Si0.5Ge0.5(100)-(2×1):Cl with one Cl per dimer atom, O atom (bonded to Ru, and to Si of the surface; one of 2 alike) of intact adsorbed RuO4, coverage 0.82 per nm² / PBEsol ΔSCF on r2SCAN+rVV10 geometries (remark: not checked against measurements; one random arrangement of the alloy; at best metastable, as a reacted form is lower; a bond of the surface opens; less sure, as electrons probably drifted into a level that the hole pulls down) / core-level O 1s binding-energy shift (relative to O bonded to Ru in gaseous RuO4): -2.73 eV
bare MgO(100), etch step NF3(g) → F (on 1 Mg) + NF2 (on 3 Mg and 1 O), with the surface's O-Mg and Mg-O parted (NF3 breaking its N-F bond), 1.41 nm² cell / r2SCAN+rVV10 / change in the cell's outward dipole (with the products adsorbed, from the surface before the step): -0.90 e Å
R3m InGaZnO4 with W substituted for 6.25% of the Zn atoms (7.7×10²⁰ cm⁻³), crystal with Ga and Zn in separate layers, periodic array of neutral dopants, at the undoped r2SCAN lattice, site symmetry 3m, no spin-orbit coupling / TASK on r2SCAN geometries (remark: not checked against measurements) / calculated mean energy of the majority-spin W d level in the gap (above the valence band edge): 2.25 eV / calculated bottom of the majority-spin W d level in the gap (above the valence band edge): 2.24 eV / calculated top of the majority-spin W d level in the gap (above the valence band edge): 2.25 eV / filling of the majority-spin W d level in the gap: 100 % / share on W of the majority-spin W d level in the gap: 71 %
isolated W adatom on Al(111) with 25% Sn in the top layer / r2SCAN+rVV10 (remark: the added element's arrangement is assumed) / distance to the nearest Al atom (at the easiest hop's saddle): 2.39 Å / height above the clean surface's outermost atom (at the easiest hop's saddle): 0.61 Å / magnitude of its Hirshfeld spin moment (at the easiest hop's saddle): 1.00 μB
a-InGaZnO4, In atom (neighbours O at 2.02, 2.07, 2.08 and 2.18 Å; nearest metal Ga at 2.98 Å; 1.85 Å from the defect) at an O vacancy with one H 4.1 Å away (charge 0; as H on metal; the missing O was bonded to 2 In, 1 Ga and 1 Zn; the metals nearest to the vacant site are In at 1.9 Å, In at 2.1 Å, Zn at 2.2 Å, Ga at 3.3 Å and Ga at 3.4 Å) / LAK on r2SCAN geometries (remark: a learned potential made the glass; it may ionize in a larger cell; this form is never the stable one in HSE06) / net s spin on the atom (in its PAW sphere): 0.011 electrons / net p spin on the atom (in its PAW sphere): 0.016 electrons / net d spin on the atom (in its PAW sphere): 0.012 electrons
Mo(CO)6 adsorbed on a free monolayer of MoS2, with one top S in 16 missing, coverage 0.72 per nm², intact / ωB97M-V//r2SCAN+rVV10 (remark: not checked against measurements; at best metastable, as a reacted form is lower in r2SCAN+rVV10) / adsorption energy (negative if bound): -0.55 eV
monoclinic HfO2 (space group P21/c), Mg on Hf's site next to Mg on Hf's site, charge -2, atom: Mg with 7 O at 2.02 to 2.33 Å, part of the defect / r2SCAN ΔSCF (remark: such values missed their lab check, which had only other elements; the frozen core may make Mg's shifts 10 to 20% too large) / core-level Mg 2p binding-energy shift (relative to Mg on Hf's site at charge -2): 0.27 eV / initial-state part of the Mg 2p shift (relative to Mg on Hf's site at charge -2): 0.27 eV / final-state (screening) part of the Mg 2p shift (relative to Mg on Hf's site at charge -2): 0.00 eV
clean Mo(110) + 21.5 F/nm², recoil ejection of F from the surface, kick along the outward normal to the F atom, which has 1 F-Mo bond to the surface and is outermost, 0.84 nm² cell at 0 K, one trajectory after a recoil of 5.745 eV / r2SCAN molecular dynamics / force pulling the F back (at 7.48 fs): 4.18 eV/Å / force pulling the F back (at 17.17 fs): 2.73 eV/Å / force pulling the F back (at 30.45 fs): 1.09 eV/Å / force pulling the F back (at 44.56 fs): 0.30 eV/Å
a-In2O3, O atom (bonded to 4 In; 2.91 Å from the defect) at interstitial H (charge -1; as H on metal; nearest metals In at 1.7 Å, In at 3.1 Å, In at 3.1 Å, In at 3.2 Å and In at 3.5 Å) / HSE06 on r2SCAN geometries (remark: such values missed their lab check; a learned potential made the glass; usually not the lowest form at this charge; includes a lasting rearrangement of the glass; the sign means little, as η is near 1) / quadrupole coupling C_Q of ¹⁷O: -2.14 MHz
single Zr adatom at an A step (with a square microfacet) of Ni(111) / transition-state theory on r2SCAN+rVV10 with RPBE's prefactor (remark: this method missed its lab check on barriers) / rate per path of descending the step by a hop (25 °C): 0.0070 s⁻¹ / rate per path of descending the step by a hop (100 °C): 4.9 s⁻¹ / rate per path of descending the step by a hop (250 °C): 8500 s⁻¹ / rate per path of descending the step by a hop (400 °C): 530000 s⁻¹
gaseous CoCp(CO)(py), name: carbonyl(cyclopentadienyl)(pyridine)cobalt / G0W0@ωB97X-D3(BJ)//ωB97X-D3(BJ) (remark: not checked against measurements; a ground state's spin is unsure) / binding energy of occupied level 37 (counted from the highest, with levels of like energy grouped): 21.2 eV / binding energy of occupied level 38 (counted from the highest, with levels of like energy grouped): 21.6 eV / binding energy of occupied level 39 (counted from the highest, with levels of like energy grouped): 24.8 eV / binding energy of occupied level 40 (counted from the highest, with levels of like energy grouped): 25.9 eV / binding energy of occupied level 41 (counted from the highest, with levels of like energy grouped): 26.1 eV / binding energy of occupied level 42 (counted from the highest, with levels of like energy grouped): 29.8 eV
gaseous PtOCl, name: chlorooxoplatinum / binary-encounter-Bethe (BEB) theory on Hartree-Fock orbitals with an ωB97M-V threshold (remark: not checked against measurements; its ionization threshold is unsure; Hartree-Fock's electronic state differs from DFT's, so it's rougher; a ground state's spin is unsure; spin-contaminated) / total electron-impact ionization cross section at 12 eV: 0.116 Å² / total electron-impact ionization cross section at 15 eV: 0.896 Å²
hexagonal lanthanum sesquioxide (space group P-3m1), lanthanum-site hafnium adjacent to a vacancy on the oxygen sublattice, charge 0, spin 1/2, on the O site with 4 La at a mean 2.39 Å, about Cs symmetry, nucleus: O with 1 Hf at 2.04 Å and 3 La at 2.38 to 2.47 Å, 2.45 Å from the atom with the most spin, mean of 2 alike / r2SCAN on HSE06 geometries (remark: this charge is never the stable one; in a test radical the isotropic part was over 25% off the all-electron value) / isotropic ¹⁷O hyperfine coupling a: -2.82 MHz / axial ¹⁷O hyperfine coupling b (A∥ = a + 2b): -3.65 MHz
free-standing (101) slab of tetragonal (P42/nmc) ZrO2 with 6 cation layers, indexed on a 3.6 × 3.6 × 5.2 Å cell, bare, doped with 1 Sn for Zr per 45 Å² cell, dopants in the outermost cation layer / LDA on r2SCAN+rVV10 geometries (remark: not checked against measurements) / solution energy (taking up rutile SnO2 and giving off monoclinic ZrO2): 0.180 eV per Sn / change on doping in the vacuum-level step (face near the dopants minus far face): -0.01 eV
gaseous Hf(NMe2), name: (dimethylamido)hafnium / G0W0@ωB97X-D3(BJ)//ωB97X-D3(BJ) (remark: not checked against measurements) / binding energy of occupied level 1 (counted from the highest, with levels of like energy grouped): 5.8 eV / binding energy of occupied level 2 (counted from the highest, with levels of like energy grouped): 6.3 eV / binding energy of occupied level 3 (counted from the highest, with levels of like energy grouped): 6.9 eV / binding energy of occupied level 4 (counted from the highest, with levels of like energy grouped): 8.9 eV / binding energy of occupied level 5 (counted from the highest, with levels of like energy grouped): 11.6 eV / binding energy of occupied level 6 (counted from the highest, with levels of like energy grouped): 13.3 eV
interstitial O near the interfaces of the Hf0.5Zr0.5O2/SiO2 stack on Si(001), 0.6 Å into the Si from interface 1, the upper (001) face of Si against SiO2, bonded to 2 Si at charge 0 / DFT-r2SCAN (remark: one site in one model; shallow levels aren't counted; the defect moves or rebonds away from this site) / stable charge across the gap of Si: 0.00 e
polar orthorhombic (Pca21) HfO2 with Mg on 6.25% of the cation sites and compensating vacancies on 3.12% of the O sites, (111) film at +2% biaxial strain, one quasi-random Hf30Mg2O62 cell, uniform polarization reversal through the tetragonal structure / DFT-r2SCAN (remark: the same calculation in r2SCAN+rVV10 missed its lab check; the tetragonal structure is distorted; real films switch at far lower fields) / intrinsic coercive field from the path's steepest slope (forward): 13.4 MV/cm / intrinsic coercive field from the path's steepest slope (backward): 17.0 MV/cm
clean Si(001)-2×1, reaction Si4H10(g) → Si2H5* + Si2H5* (dissociative adsorption; the two halves go to the two atoms of one dimer) at whichever two nearby dimer atoms give the lowest path (bare Si and bare Si), 2.36 nm² cell / rev-vdW-DF2//r2SCAN+rVV10 (remark: not checked against measurements) / adsorption energy before reaction (negative if bound): -0.94 eV / reaction energy (from the separated reactants to the product): -2.70 eV / reaction energy (from the separated reactants to the product, at the best site found): -2.75 eV
low quartz (silicon(IV) oxide), silicon-site arsenic adjacent to oxygen-site carbon, net spin 1 μB at charge 0 and 0 μB at charge -1 / DFT-HSE06 (remark: it has rearranged away from the named sites) / transition level above valence band (0/-1): 5.26 eV / transition level below conduction band (0/-1): 2.57 eV
In-Ga-Zn oxide (amorphous, 1:1:2 metal atomic ratio), metal with the most spin at an O vacancy holding one H (charge 0; with one electron trapped on metals) / LAK on r2SCAN geometries (remark: not checked against measurements; a learned potential made the glass; the isotropic part lacks core polarization; such forms are almost never the stable ones; some sites may ionize in a larger cell; most sites have a separate and much higher structure than the next lower charge's) / isotropic ⁶⁹Ga hyperfine coupling (mean over 7 sites where that is Ga): 1929 MHz / isotropic ⁶⁹Ga hyperfine coupling (lowest of 7 sites where that is Ga): 813 MHz / isotropic ⁶⁹Ga hyperfine coupling (highest of 7 sites where that is Ga): 3771 MHz / scatter (1σ) of the isotropic ⁶⁹Ga hyperfine coupling (over 7 sites where that is Ga): 1245 MHz
[Ru(CH2N5)(OH)(H2O)4] in water, octahedral, singlet, ligand bound by 1 ring N; ligand, in any protonation state: 5-aminotetrazolate / ωB97M-V/SMD//B3LYP-D4 with 12 explicit outer waters / total intrinsic atomic orbital charge on the outer waters: -0.14 e
HfZrO4 (space group Pc), N on O's site next to Sc on Hf's site, polar orthorhombic phase, Hf and Zr in alternate (001) planes, charge +3, spin 1/2, on the O site with 2 Hf and 1 Zr at a mean 2.11 Å, about C1 symmetry, nucleus: O with 1 N at 1.35 Å, 1 Sc at 2.25 Å and 2 Zr at 2.31 to 2.45 Å, 1.35 Å from the atom with the most spin / r2SCAN on HSE06 geometries (remark: in a test radical the isotropic part was over 25% off the all-electron value) / isotropic ¹⁷O hyperfine coupling a: -25.6 MHz / axial ¹⁷O hyperfine coupling b (A∥ = a + 2b): -26.8 MHz
amorphous Ga2O3, O atom (bonded to 3 Ga at 1.79 to 1.97 Å), defect-free, quenched sample 8 / DFT-r2SCAN (remark: such values missed their lab check; a learned potential made the glass) / quadrupole coupling C_Q of ¹⁷O: 3.11 MHz / field-gradient asymmetry η: 0.45
Si4O5N2/Si(001), Si atom (bonded to 1 O at 1.62 Å, 1 H at 1.72 Å and 2 Si at 2.35 to 2.39 Å; 2.7 Å from the defect's centre; 1.0 Å into the Si from the interface) at a regular Si-Si bond with added 2 H (charge +2; 0.6 Å into the Si from the interface) in a stack / DFT-HSE06 (remark: one small model of the interface) / intrinsic-atomic-orbital (IAO) charge of Si (ground state): 0.79 e